DFT results

1. Sn4HfGe3 [P3m1]: DFT (LDA) volume 29.4 Å³/atom
2. ordered SnS<sub>0.5</sub>Se<sub>0.5</sub> [R-3m]: DFT-PBEsol volume 24.9 Å³/atom